Calculated properties

Co$_3$FeSc$_4$ [I4/mmm, tetragonal], (100) surface plane, d$_{slab}$ = 10.8 Å | HISS | computed energy gap: 0.0 eV
InCu$_3$Ag$_2$ [Cm, monoclinic] | HSE06 | computed energy gap: 0.0 eV
CrHfS$_2$Te$_2$ [P2/m, monoclinic], 2D slab, 2 layers thick | r2SCAN+rVV10 | computed energy gap: 0.0 eV
CrGe [P6/mmm], (10-10) surface, 10.0 Å film | PBEsol | computed energy gap: 0.0 eV